Task: estimate the r2SCAN+rVV10 result for a ruthenium film strained to the in-plane lattice constant of bare TiN(100).
Answer: biaxial misfit strain (positive if stretched) (against bcc (100) at the same volume per atom) -0.2 %

Q: What does PBEsol + Kubo-Greenwood give for randomly distributed O_N substitutional defects in tantalum(III) nitride (Fm-3m) (c = 5.8/100 per lattice site, or 12% relative to N sites only, static ions, directional average) (remark: not checked against measurements; over 15% unsure, as the sampled cells differ; may be somewhat high, as the method gives the perfect crystal a resistivity too; the perfect host distorts too; part may come from the host's own distortion; many defects may have changed form on relaxing; a cell changed shape, which a film might not allow; not fully relaxed)?
A: The residual resistivity is 84.6 μΩ cm and the residual resistivity per defect concentration is 15 μΩ cm per % of sites.

Task: estimate the RPBE//rev-vdW-DF2 result for an adlayer of CH3 on Al/Sc-terminated Al3Sc(111) (1.16 nm² cell) (remark: not checked against measurements; at best metastable in rev-vdW-DF2; a forced packing, past saturation).
Answer: mean adsorption energy per adsorbate (negative if bound) (11.2 per nm²) -0.90 eV

Task: estimate the HSE06 ΔSCF on r2SCAN+rVV10 geometries result for a surface Hf atom (bonded to 6 O, and to Cl of the adsorbate; 1.5 Å below the adsorbate-free surface's top heavy atom; one of 2 alike) beside intact adsorbed Si2Cl6 on OH-terminated m-HfO2(-111) (terminal OH: 2.3 nm⁻², bridging OH: 2.3 nm⁻²) (areal coverage of 0.76 per square nanometer) (remark: its lab check passed, but had no case like this; partly dissociated, with a bond stretched by over 18%; at best metastable, as a reacted form is lower; less sure for a transition metal in a compound).
Answer: core-level Hf 4f7/2 binding-energy shift (relative to the substrate's own line) 0.25 eV

Task: estimate the PBEsol result for layered hexagonal Al0.75Sc0.25N doped with 8.33 cat% Y, held flat (pinned to the wurtzite polymorph's (0001) surface mesh, biaxial in-plane strain of -1%, cation disorder from a single Al32Sc12Y4N48 SQS) (remark: not checked against measurements).
Answer: lattice constant a 3.257 Å and lattice constant c 4.587 Å

Task: estimate the a collision-limit estimate on ωB97M-V//PBE0-D3(BJ) result for the gas-phase reaction Ru(CO)4(NCMe) → Ru(CO)3(NCMe) + CO (NCMe: acetonitrile) (remark: not checked against measurements).
Answer: log10 of an upper bound on the high-pressure rate constant in s⁻¹ (200 °C) 6.8, log10 of an upper bound on the high-pressure rate constant in s⁻¹ (300 °C) 8.8 and log10 of an upper bound on the high-pressure rate constant in s⁻¹ (400 °C) 10.3

Task: estimate the LAK on r2SCAN geometries result for an O atom (bonded to 1 In and 2 Zn; 3.37 Å from the defect) at an O vacancy (charge +2; the missing O was bonded to 3 In and 1 Ga; nearest metals In at 2.4 Å, In at 2.6 Å, Ga at 2.7 Å, In at 3.0 Å and Zn at 3.6 Å) in low-density amorphous InGaZnO4 (4.75 g/cm³) (remark: such values missed their lab check; a learned potential made the glass; the structure isn't a minimum in HSE06; includes a lasting rearrangement of the glass).
Answer: quadrupole coupling C_Q of ¹⁷O 5.64 MHz

Q: What does CCSD(T)//ωB97X-D3(BJ) give for the gas-phase dissociation CdI → Cd + I (remark: not checked against measurements)?
A: The bond dissociation energy at 0 K is 0.86 eV.

Q: What does PBEsol give for a superlattice built from repeated rutile TiO2/ZrO2 (110) bilayers (period of 3 + 1 cation planes, relaxed to zero stress, space group Pm, axes a ≤ b referred to the ideal rutile cell) (remark: the same calculation in PBEsol on the r2SCAN+rVV10 structure missed its lab check; the rutile cell can't hold a distortion that may lower it; functionals give different space groups)?
A: The optical permittivity along a is 6.05, the optical permittivity along b is 6.05 and the optical permittivity along c is 7.32.

Task: estimate the HSE06 result for the In–vacancy pair (VSi–InSi) in diamond cubic elemental silicon (Fd-3m) (most stable geometry for each charge state) (remark: the spin is unsure).
Answer: transition level above valence band (0/-1) 0.59 eV, pressure coefficient of the transition level's height above the valence band (0/-1) 1 meV/GPa and pressure coefficient of the transition level's depth below the conduction band (0/-1) -19 meV/GPa

Q: What does r²SCAN give for V_O containing one H in amorphous In_4Ga_1Zn_1O_x (charge state +1, H–Zn bond 1.91 Å, H–In bonds 2.10 and 2.10 Å, shortest H–O distance 2.58 Å) (remark: a learned potential made the glass; this method's wavenumbers just missed their lab check)?
A: The highest harmonic wavenumber of H is 1053 cm-1 and the Bader charge of H is -0.50 e.

Q: What does PBEsol give for Mo solute at the (10-11)[1-210] symmetrical tilt grain boundary in hcp Ru (1 solute atom per 0.66 nm²) (remark: the same calculation in r2SCAN missed its lab check)?
A: The segregation energy from a substitutional site in bulk Ru (negative if bound) (most stable site) is -0.24 eV.